Computed values

1. Al2O3 (amorphous, bare surface), Zn atom (bonded to 2 C, and to O and Al of the surface) of intact adsorbed ZnEt2, coverage 0.90 per nm²: HSE06 ΔSCF on r²SCAN+rVV10 geometries (remark: not checked against measurements; one small patch, and a learned potential made the glass; at best metastable, as a reacted form is lower; a bond of the surface opens) core-level Zn 2p3/2 binding-energy shift (relative to Zn bonded to 2 C in gaseous ZnEt2) -0.85 eV
2. pristine wurtzite ZnO(10-10), surface Zn atom (bonded to 3 O, and to C of the adsorbate; 0.3 Å above the adsorbate-free surface's top heavy atom; one of 2 alike) beside the adsorbed product of the step AlMe2* → AlMe* + Me* (earlier: AlMe3 monomer dissociates at its bond to Me), coverage 0.75 per nm²: PBEsol ΔSCF on r²SCAN+rVV10 geometries (remark: its lab check passed, but had no case like this; the product may have lower forms) core-level Zn 2p3/2 binding-energy shift (relative to the substrate's own line) 0.06 eV
3. pristine Al(111), Zn atom (bonded to 7 Al of the surface) of the adsorbed product of the step ZnEt* → Zn* + Et* (earlier: ZnEt2 dissociates at its bond to Et), coverage 0.91 per nm²: r²SCAN ΔSCF on r²SCAN+rVV10 geometries (remark: not checked against measurements; the product may have lower forms) core-level Zn 2p3/2 binding-energy shift (relative to Zn bonded to 2 C in gaseous ZnEt2, after adding the adsorbate-free surface's work function) -2.77 eV, initial-state part of the Zn 2p3/2 shift (relative to Zn bonded to 2 C in gaseous ZnEt2, after adding the adsorbate-free surface's work function) 1.09 eV, final-state (screening) part of the Zn 2p3/2 shift (relative to Zn bonded to 2 C in gaseous ZnEt2, after adding the adsorbate-free surface's work function) -3.86 eV